Simulation summary

Formula & Case & Method & Remark & Result \\
\hline
surface reaction CH₂CHCH_ads → CH₂CHC_ads + H_ads on single-crystal Ru(0001) & - & optB88-vdW//rev-vdW-DF2 & the same calculation in rev-vdW-DF2 missed its lab check & E_TS − E_IS, with the adsorbed reactant as initial state 0.25 eV \\
COOH* → CO* + OH* on the Mo/N-terminated β-Mo₂N(001) surface & - & RPBE//rev-vdW-DF2 & - & E_TS − E_IS, with the adsorbed reactant as initial state 0.12 eV \\
reaction TaH3(Cp)* → TaH2(Cp)* + H* on N-terminated ε-TaN(10-11) & - & rev-vdW-DF2 & this method missed its lab check & E_TS − E_IS, with the adsorbed reactant as initial state 0.59 eV \\
reaction Ti(cyclo[CCHCHCHCH])* → Ti* + cyclo[CCHCHCHCH]* on Si-terminated C54-TiSi2(111) precovered with 8.8 Si per nm² & 1.36 nm² cell & r2SCAN+rVV10//rev-vdW-DF2 & the same calculation in rev-vdW-DF2 missed its lab check on clean surfaces' barriers; the surface itself rearranges; the saddle is mainly another motion than the bond's breaking & E_TS − E_IS, with the adsorbed reactant as initial state 3.10 eV; E_a of the reverse step, with the products adsorbed apart as the reference 1.06 eV; change in apparent activation energy relative to the clean surface, both measured from the gas phase -0.16 eV \\
decomposition step of surface-bound cyclic CCCHCHCHCH to cyclic CCCCHCHCH plus adsorbed H on Rh(211) & - & optB88-vdW//rev-vdW-DF2 & the same calculation in rev-vdW-DF2 missed its lab check & E_TS − E_IS, with the adsorbed reactant as initial state 1.00 eV \\
the reaction (CH3)3CNH2* → (CH3)3CNH* + H* on N/Ti-terminated TiN(100) & - & optB88-vdW//rev-vdW-DF2 & the same calculation in rev-vdW-DF2 missed its lab check & E_TS − E_IS, with the adsorbed reactant as initial state 1.09 eV; E_a,app (from the gas-phase reactant) -0.11 eV \\
the reaction CH3O* → HCHO* + H* on Si-terminated NbSi2(10-12) & - & rev-vdW-DF2 & this method missed its lab check & E_TS − E_IS, with the adsorbed reactant as initial state 1.55 eV \\
reaction star-C4* → CCC* + C* on Si-terminated MnP-type RhSi(011) (axes b < a < c) & star-C4: three bare carbon atoms around a fourth & optB88-vdW//rev-vdW-DF2 & the same calculation in rev-vdW-DF2 missed its lab check & E_TS − E_IS, with the adsorbed reactant as initial state 0.92 eV \\
reaction Mo(PhEt)2* → Mo(PhEt)* + PhEt* on Mo(321) & PhEt: ethylbenzene & r2SCAN+rVV10//rev-vdW-DF2 & the same calculation in rev-vdW-DF2 missed its lab check; the barrier may be too low, as DFT didn't follow the whole path & E_TS − E_IS, with the adsorbed reactant as initial state 0.38 eV; E_a,app (from the gas-phase reactant) -6.00 eV \\
elementary step RuO₃* + * → RuO₂* + O* on RuAl(100) with Al termination & - & rev-vdW-DF2 & this method missed its lab check & E_TS − E_IS, with the adsorbed reactant as initial state 0.32 eV; E_a,app (from the gas-phase reactant) -6.26 eV \\
surface reaction CFCO_ads → CCO_ads + F_ads on single-crystal Cu(111) & - & RPBE//rev-vdW-DF2 & - & E_TS − E_IS, with the adsorbed reactant as initial state 0.25 eV \\
the reaction SiClN(C(CH3)(NCH(CH3)2))(CH(CH3)2)* → SiN(C(CH3)(NCH(CH3)2))(CH(CH3)2)* + Cl* on Si-terminated CoSi2(111) & - & optB88-vdW//rev-vdW-DF2 & the same calculation in rev-vdW-DF2 missed its lab check; the saddle is mainly another motion than the bond's breaking & E_TS − E_IS, with the adsorbed reactant as initial state 0.87 eV \\
the reaction AlH(Cp)* → AlH* + (Cp)* on Al/Sc-terminated Al3Sc(111) & - & r2SCAN+rVV10//rev-vdW-DF2 & the same calculation in rev-vdW-DF2 missed its lab check & E_TS − E_IS, with the adsorbed reactant as initial state 0.62 eV \\
the reaction WBr3* → WBr2* + Br* on Si-terminated tetragonal WSi2(112) & - & rev-vdW-DF2 & this method missed its lab check & E_TS − E_IS, with the adsorbed reactant as initial state 0.18 eV \\
SiI₂N(CH₃)₂(ads) → N(CH₃)₂(ads) + SiI₂(ads) on TaSi₂(101̄2) with Si termination & - & optB88-vdW//rev-vdW-DF2 & the same calculation in rev-vdW-DF2 missed its lab check & E_TS − E_IS, with the adsorbed reactant as initial state 0.61 eV \\
the reaction SiH3SiH2* → SiH3* + SiH2* on Si-terminated Mo5Si3(110) & - & RPBE//rev-vdW-DF2 & - & E_TS − E_IS, with the adsorbed reactant as initial state 0.68 eV \\
reaction cyclo[C(CH3)CH2CH2CHCH]* → MeCpH* + H* on Ir(111) & MeCpH: 1-methylcyclopentadiene & rev-vdW-DF2 & this method missed its lab check & E_TS − E_IS, with the adsorbed reactant as initial state 0.28 eV \\
the reaction AlF2I* → AlFI* + F* on Al-terminated Al3Ta(110) & - & optB88-vdW//rev-vdW-DF2 & the same calculation in rev-vdW-DF2 missed its lab check; the top lies below the separated reactants or products & E_TS − E_IS, with the adsorbed reactant as initial state 0.76 eV; E_a,app (from the gas-phase reactant) -1.78 eV \\
CH₃C(CH)NH₂* → CH₃C(CH)NH* + H* on Al/Ni-terminated NiAl(110) & - & rev-vdW-DF2 & this method missed its lab check & E_TS − E_IS, with the adsorbed reactant as initial state 0.56 eV \\
splitting of cyclo[CH(SiCl)CHCHCHCH] into cyclo[CH(Si)CHCHCHCH] and atomic chlorine on silicon-terminated PtSi(011) (all species adsorbed, axes b < a < c) & - & rev-vdW-DF2 & this method missed its lab check; only an estimate, as no saddle converged & E_TS − E_IS, with the adsorbed reactant as initial state 0.46 eV \\
the reaction CHC* → CH* + C* on Hf/N-terminated HfN(100) & - & rev-vdW-DF2 & this method missed its lab check; the program warned about an electronic state & E_TS − E_IS, with the adsorbed reactant as initial state 2.65 eV \\
the reaction CH2CHCHC* → CHCHCHC* + H* on Al/Ir-terminated IrAl(110) & - & r2SCAN+rVV10//rev-vdW-DF2 & the same calculation in rev-vdW-DF2 missed its lab check & E_TS − E_IS, with the adsorbed reactant as initial state 0.81 eV \\
dissociation of adsorbed cyclo[CH(SiI₂)CHCHCHCH] into adsorbed Cp and SiI₂ on the Ni-terminated (100) surface of δ-Ni₂Si (lattice parameters b < a < c) & - & optB88-vdW//rev-vdW-DF2 & the same calculation in rev-vdW-DF2 missed its lab check & E_TS − E_IS, with the adsorbed reactant as initial state 1.15 eV \\
Ti(C₂H₅)I₃(ads) → Ti(C₂H₄)I₃(ads) + H(ads) on Al-terminated γ-TiAl(110) & - & RPBE//rev-vdW-DF2 & may include the slab's own magnetism; further bonds break past the saddle & E_TS − E_IS, with the adsorbed reactant as initial state 0.86 eV \\
CH₃CH₂C* → CH₃CHC* + H* on the Mo/Si-terminated (110) surface of tetragonal MoSi₂ & - & rev-vdW-DF2 & this method missed its lab check & E_TS − E_IS, with the adsorbed reactant as initial state 0.55 eV \\